Calculated properties

compound	system	functional	remark	shortest bond length O-Zr [Å]	longest bond length O-Zr [Å]	hydrogen-bond length from H to its acceptor (accepted from N) [Å]
hydroxylated (-111) surface of monoclinic ZrO2 with 4.5 bridging OH groups per nm²	surface O atom (bonded to 2 Zr; accepting an H bond from N; 0.4 Å below the adsorbate-free surface's top heavy atom) beside reacted Hf(NEtMe)4 (turned into C12H33HfN4 (with H from the slab, on O and Zr)), θ = 0.75 nm⁻²	r2SCAN+rVV10	other products may be lower	1.99	2.03	1.67